First-principles data

* aqueous [Zr(NH2O)(OH)(H2O)5]²⁺, distorted dodecahedral, singlet, ligand bound by 1 O on N and 1 amine N; ligand, in any protonation state: hydroxylamine: ωB97M-V/SMD//B3LYP-D4 with no outer waters Wiberg bond order from Zr to the ligand's O on N 0.71, ligand amine N–Zr Wiberg bond order 0.46, Zr–OH Wiberg bond index 0.87, minimum Zr–water Wiberg bond order 0.30, maximum Zr–OH₂ Wiberg bond index 0.34